Crystal, Symmetry, System, Functional, Remark, Result
ordered Y2Si0.5Ge0.5S, "I-4m2, #119", -, r2SCAN+SOC, -, density of states N(E) averaged over approximately EF ± 0.4 eV 0.200 states/eV per atom
ordered SrS0.2Se0.8, "I4/mmm, #139", -, DFT-PBEsol, -, ΔHf -2.1 eV atom⁻¹
Na2SnF6, "P-31m, #162", "chlorine atom occupying a fluorine lattice site, substituted fraction x = 1/36", SevenNet-l3i5 (machine-learned potential), -, substitutional energy 2.5 eV
Pt6CuSb, Fm-3m, "In substituting for Sb, 1 in 4", DFT-PBEsol, doubtful, substitutional energy -0.6 eV